{"compound": "Cs2O8IBr", "space_group": "I-4m2", "method": "SevenNet-0+D3(BJ) (machine-learned potential)", "remark": "doubtful: the cell and its end members may not have kept one structure", "energy of mixing from CsO4Br and CsO4I in the I41/amd structure [meV/atom]": 5.771}